Simulation summary

According to LDA, CsICl2 (R-3m) has a total (electronic + ionic) dielectric constant of 8.
At the GGA-PBEsol level, chalcopyrite magnesium silicon arsenide (remark: doubtful) shows a total (electronic + ionic) dielectric constant of 13.